{"compound": "B4 Mn1 Sc1", "space_group": "Pbam, no. 55", "method": "r²SCAN", "remark": "metallic, and in good metals electrons carry most of the heat", "Pugh's ratio B/G": 1.07, "compressional wave velocity [km/s]": 10.4, "shear sound velocity [km/s]": 6.73, "average sound velocity [km/s]": 7.39, "TD [K]": 1067, "theoretical minimum κL [W/m·K]": 3.1}